First-principles data

r²SCAN gives a (110) slab of cubic PdCuZnAl (space group #216) (slab thickness = 10.6 Å) (remark: doubtful: the k-mesh, or the interpolation on it, may be too coarse) a mean density of states in a window of roughly ±0.2 eV centred on EF of 0.309 states/eV per atom.